Simulation summary

[optB88-vdW//rev-vdW-DF2] surface reaction MoCl4* + Si* → MoCl3* + SiCl* on the Si-terminated (112) surface of tetragonal MoSi2 (remark: this method puts whole depositions too far uphill; the surface itself rearranges): reaction energy with each species adsorbed separately = -1.38 eV
[RPBE//rev-vdW-DF2] *CH3CH2C(O)CHCHCCH → *CH3CHC(O)CHCHCCH + *H over Mo(110) (remark: not checked against measurements): reaction energy with each species adsorbed separately = -0.09 eV
[r2SCAN+rVV10//rev-vdW-DF2] bond cleavage in HCOOH* yielding HCOO* and H* on the (0001) facet of Ru after preadsorption of 1.3 C5H4Et per nm², periodic surface cell of 1.59 square nanometres (remark: not checked against measurements): reaction energy with each species adsorbed separately = -1.42 eV
[r2SCAN+rVV10] amorphous SiO2 with 4.1×10¹⁴ OH/cm², reaction [C6H4N3]* + HfCl4 → Cl* + [C6H4N3]HfCl3 at a full inhibitor layer of benzotriazole (bound by benzotriazole + OH* → C6H4N3* + H2O; 2.1 per nm²), less one molecule per cell,, 1.45 nm² periodic slab model (remark: not checked against measurements; one patch of a glass that a learned potential made; the reference layer relaxed to a lower form; the slab has a lower form): ΔE, separated reactants → adsorbed products = -0.19 eV, reaction energy between isolated reactants and isolated products = 0.69 eV
[r2SCAN+rVV10//rev-vdW-DF2] C2H5 + O → C2H4 + OH reaction with all species adsorbed on Ir(111) (remark: not checked against measurements): reaction energy with each species adsorbed separately = -0.09 eV
[RPBE//rev-vdW-DF2] the reaction Ru(acac)3* + H* → Ru(acac)2* + Hacac* on Ru/Si-terminated CsCl-type RuSi(110), Hacac: acetylacetone (enol), acac: acetylacetonate (remark: this method puts whole depositions too far uphill): reaction energy with each species adsorbed separately = -0.92 eV
[rev-vdW-DF2] SiN* → N* + Si* on Si-terminated tetragonal WSi2(112) (remark: not checked against measurements; the surface itself rearranges): reaction energy with each species adsorbed separately = 0.03 eV
[optB88-vdW//r2SCAN+rVV10] a-Si3N4 with 4.3 NH2/nm² and 4.3 NH/nm², reaction N-H* + Hf(NO3)4 → N-Hf(NO3)3* + HNO3 at a full inhibitor layer of acetic acid (bound by AcOH + NH2* → C2H3O2* + NH3; 4.3 per nm²), 1.16 nm² periodic slab model (remark: not checked against measurements; its edge-sharing tetrahedra may be unusually reactive; one patch of a glass that a learned potential made; the slab has a lower form): ΔE, separated reactants → adsorbed products = 0.37 eV, reaction energy between isolated reactants and isolated products = 0.52 eV